First-principles data

interstitial O in amorphous In-Ga oxide (In:Ga = 3:1) (at a site where it rests at charge 0 as a peroxide ion, with O bonded to In at 2.11 Å, In at 2.13 Å, and O bonded to In at 2.12 Å, Ga at 2.14 Å) was studied in HSE (remark: a learned potential made the glass; not checked against measurements, and a related check on crystals missed; a single hole may be bound too weakly; one site in one model; includes a lasting rearrangement of the glass), where its (-/0) charge transition level below the CBM equals 0.10 eV and its (-/0) charge transition level above the VBM equals 2.15 eV.